Computed values

(112̄0)-oriented InGa₂Al₂Sb₅ surface in R3m, #160, 4.4-Å-thick slab by PET-MAD-S 1.6 (machine-learned potential) → surface energy 0.48 J/m²
(100)-oriented FePdNi₂ surface in I4/mmm, #139, 5.4-Å-thick slab by EAM (force field) → surface energy 1.70 J/m²
CdZnSeTe in R3m, Ga substituting for Zn, 1 in 7 by DFT (PBEsol) → substitution energy 1.11 eV
MgZn₃O₄ in Pm3̄m, #221 by r2SCAN meta-GGA → energy of mixing from MgO and ZnO in the Fm-3m structure -3.531 meV/atom